First-principles data

| compound | system | theory | remark | result |
|---|---|---|---|---|
| gas-phase reaction BiH2(iPr) → BiH3 + propene | - | ωB97M(2)//ωB97M-V | not checked against measurements | ΔH‡ (298 K), one step 225.0 kJ mol⁻¹ |
| gas-phase reaction Al(CH3)3 + Si(NH2)(OSiH3)3 → Al(NHSi(OSiH3)3)(CH3)2 + CH4 | second reactant: a molecular model of an amino group on oxide; surface modeled: silicon oxynitride | r2SCAN-D4//ωB97X-D3(BJ) | not checked against measurements | enthalpic barrier at 298 K from infinitely separated reactants along the singlet reaction path -14.1 kJ mol⁻¹ |
| gas-phase reaction ZrCp2(OiPr)2 → ZrCp2(OH)(OiPr) + propene | - | r2SCAN-D4//PBE0-D3(BJ) | not checked against measurements | ΔH‡ (298 K), one step 243.3 kJ mol⁻¹ |
| gas-phase reaction SiCl3(CH2CH2CH3) + Si(OOH)(OSiH3)3 → Si(OSiH3)3(OOSiCl2(CH2CH2CH3)) + HCl | second reactant: a molecular model of a hydroperoxide; surface modeled: silica | PBE0-D3(BJ)//ωB97X-D3(BJ) | not checked against measurements | enthalpic barrier at 298 K from infinitely separated reactants along the singlet reaction path 75.8 kJ mol⁻¹ |
| gas-phase reaction Ir(Me-amd)(chd) + NH3 → Ir(NH2)(chd) + HMe-amd | Me-amd: N,N'-dimethylacetamidinato, chd: 1,3-cyclohexadiene | r2SCAN-D4//PBE0-D3(BJ) | not checked against measurements; the saddle lies below the separated products; the reactants first form a complex; the barrier from the reactants' complex may be much higher | ΔH^‡ at 298 K for one step, referenced to isolated reactants -23.0 kJ mol⁻¹ |
| the gas-phase reaction PdCp(allyl) + HF → Pd(allyl)F + CpH | - | r2SCAN-D4//PBE0-D3(BJ) | not checked against measurements; the saddle lies below the separated products; the barrier from the reactants' complex may be much higher | ΔH^‡ at 298 K for one step, referenced to isolated reactants 15.4 kJ mol⁻¹ |
| gas-phase reaction CH3N(CH3)CH2CHNCH3 → HN(CH3)2 + CH2CHNCH2 | - | optB88-vdW//PBE0-D3(BJ) | the same calculation in ωB97M-V missed its lab check on main-group barriers | enthalpy of activation at 298 K for a single step 265.7 kJ mol⁻¹ |
| the gas-phase reaction InMe2(NiPr2) → InHMe2 + iPrN=CMe2 | - | PBE0-D3(BJ) | not checked against measurements | ΔH‡ (298 K), one step 115.7 kJ mol⁻¹; one-step entropy change on activation at 298 K and 1 bar -14 J/(mol K) |
| gas-phase abstraction Ni(EtCp)2 + H → Ni(cyclo[C(CHCH3)CHCHCHCH])(EtCp) + H2 | - | ωB97M-V//ωB97X-D3(BJ) | this method missed its lab check on activation energies | H(TS) − H(separated reactants) at 298 K on the doublet (S = 1/2) surface 58.9 kJ mol⁻¹ |
| gas-phase reaction Hf(CH3O)3Cp + Si(OH)(NH2)3 → Hf(OSi(NH2)3)(CH3O)3 + CpH | second reactant: a molecular model of a silanol on nitride; surface modeled: silicon nitride | ωB97M-V//ωB97X-D3(BJ) | not checked against measurements; another of the model's groups binds in the highest saddle, which may lie too low | enthalpic barrier at 298 K from infinitely separated reactants along the singlet reaction path 9.3 kJ mol⁻¹ |
| gas-phase reaction InH2(iPr) → InH3 + propene | - | PBE0-D3(BJ) | not checked against measurements | ΔH‡ (298 K), one step 139.0 kJ mol⁻¹; one-step entropy change on activation at 298 K and 1 bar -13 J/(mol K) |
| the gas-phase reaction Cd(OEt)2 → Cd(OH)(OEt) + C2H4 | - | PBE0-D3(BJ) | not checked against measurements | ΔH‡ (298 K), one step 229.7 kJ mol⁻¹; one-step entropy change on activation at 298 K and 1 bar 12 J/(mol K) |
| protonolysis reaction MoCl4(g) + CH3OH(g) → Mo(CH3O)Cl3(g) + HCl(g) | - | ωB97M-V//ωB97X-D3(BJ) | this method missed its lab check on activation energies; the saddle lies below the separated products | enthalpy of activation at 298 K (triplet pathway, from separated reactants) -4.2 kJ mol⁻¹ |
| gas-phase abstraction TaH3Cp2 + H → TaH2Cp2 + H2 | - | PW6B95-D3(BJ)//ωB97X-D3(BJ) | the same calculation in ωB97M-V missed its lab check on activation energies; strong spin-orbit coupling is left out | H(TS) − H(separated reactants) at 298 K on the doublet (S = 1/2) surface -5.9 kJ mol⁻¹ |
| gas-phase reaction ZnMe(nPr) → ZnHMe + propene | - | CCSD(T)//PBE0-D3(BJ) | not checked against measurements | ΔH‡ (298 K), one step 182.4 kJ mol⁻¹ |
| gas-phase reaction CH3CH2SH + Si(O)(OSiH3)3 → CH2CH2SH + Si(OH)(OSiH3)3 | second reactant: a molecular model of a non-bridging oxygen, which is an Si-O radical; surface modeled: silica | PBE0-D3(BJ)//ωB97X-D3(BJ) | not checked against measurements | H(TS) − H(separated reactants) at 298 K on the doublet (S = 1/2) surface -29.2 kJ mol⁻¹ |
| gas-phase reaction Y(EtCp)3 + NH3 → Y(EtCp)2(NH2) + EtCpH | - | ωB97M-V//PBE0-D3(BJ) | not checked against measurements; the saddle lies below the separated products; the barrier from the reactants' complex may be much higher | ΔH^‡ at 298 K for one step, referenced to isolated reactants 61.1 kJ mol⁻¹; Δ‡G (one step, 298 K, 1 bar, from separated reactants) 108 kJ mol⁻¹; Δ‡G (one step, 500 K, 1 bar, from separated reactants) 141 kJ mol⁻¹; Δ‡G (one step, 700 K, 1 bar, from separated reactants) 173 kJ mol⁻¹ |
| the gas-phase reaction MoCpEt(CO)3 + NH3 → MoCp(NH2)(CO)3 + C2H6 | - | CCSD(T)//PBE0-D3(BJ) | not checked against measurements; the barrier from the reactants' complex may be much higher | ΔH^‡ at 298 K for one step, referenced to isolated reactants 233.6 kJ mol⁻¹ |
| bimolecular gas-phase exchange BCl3 + SiH2I2 → BCl2I + SiH2ClI | - | PW6B95-D3(BJ)//ωB97X-D3(BJ) | not checked against measurements | enthalpic barrier at 298 K from infinitely separated reactants along the singlet reaction path 114.8 kJ mol⁻¹ |
| gas-phase reaction Ta(NtBu)(OiPr)3 → Ta(NtBu)H(OiPr)2 + Me2CO | - | r2SCAN-D4//PBE0-D3(BJ) | not checked against measurements; the saddle lies below the separated products | ΔH‡ (298 K), one step 183.7 kJ mol⁻¹ |
| gas-phase reaction WF6 + Si(OCH3)(OSiH3)3 → W(OSi(OSiH3)3)F5 + CH3F | second reactant: a molecular model of a methoxy group; surface modeled: silica | PBE0-D3(BJ)//ωB97X-D3(BJ) | not checked against measurements | enthalpic barrier at 298 K from infinitely separated reactants along the singlet reaction path 227.8 kJ mol⁻¹ |
| gas-phase reaction MoOCl4 + Si(CH3)(OSiH3)3 → MoO(CH3)Cl3 + SiCl(OSiH3)3 | second reactant: a molecular model of a methyl; surface modeled: a low-k organosilicate | PBE0-D3(BJ)//ωB97X-D3(BJ) | not checked against measurements | enthalpic barrier at 298 K from infinitely separated reactants along the singlet reaction path 161.5 kJ mol⁻¹ |
| the gas-phase reaction SiH3(CH2tBu) → SiH2 + neopentane | - | PBE0-D3(BJ) | the same calculation in ωB97M-V missed its lab check | ΔH‡ (298 K), one step 275.5 kJ mol⁻¹; one-step entropy change on activation at 298 K and 1 bar 6 J/(mol K) |
| gas-phase reaction HfI4 + Si(CH3)(OSiH3)3 → Hf(CH3)I3 + SiI(OSiH3)3 | second reactant: a molecular model of a methyl; surface modeled: a low-k organosilicate | PBE0-D3(BJ)//ωB97X-D3(BJ) | not checked against measurements; another of the model's groups binds in the highest saddle, which may lie too low | enthalpic barrier at 298 K from infinitely separated reactants along the singlet reaction path 127.7 kJ mol⁻¹ |